WRh4Pt4 in I4/mmm was studied in DFT-r2SCAN, where its interband ε_2 averaged over 800–2500 nm equals 73.